According to PET-OMat-S (machine-learned potential), Co2 Ge1 Ir1 Si2 (space group P4mm, tetragonal) has a volume of 12.5 Å³ per atom.
According to r²SCAN+D3(BJ), Br6 F3 Lu2 Y1 (space group C2/m, monoclinic) (uniaxial [001] strain of -1%) has a volume of 27.7 Å³ per atom.
At the PET-OMAD-S (machine-learned potential) level, Al3 Ga4 Sb7 (space group R3m, rhombohedral) shows a formation energy of -0.12 eV per atom.
At the GGA-PBEsol level, Au2HgSiTe4 (space group I-42m) shows a lowest optical phonon at the zone centre (negative if imaginary) of 16.02 cm⁻¹.
According to vdW-DF, Hg1 K2 Se1 (space group Fm-3m, cubic) has a Poisson's ratio (Hill average) of 0.311, a longitudinal speed of sound in a polycrystal of 2.991 km/s, a transverse speed of sound in a polycrystal of 1.565 km/s and an elastic Debye temperature of 163.3 K.
At the HSE level, Ga3 N1 P2 (space group Imm2, orthorhombic) (same cell size and shape as Al3NP2) shows a calculated band gap of 1.29 eV.
According to r²SCAN+SOC, Ac1 Lu1 Na2 Se4 (space group P2/m, monoclinic) (remark: doubtful: it includes the strain energy of another functional's geometry) has a formation energy of -1.93 eV per atom.
At the r²SCAN level, K2 Se1 (space group Pnma, orthorhombic) shows a static dielectric constant of 8.3.